DFT results

Sr$_{4}$TiCoO$_{8}$ in Cmmm, pressure: 12 GPa; r2SCAN; total magnetic moment per atom 0.07 μB per atom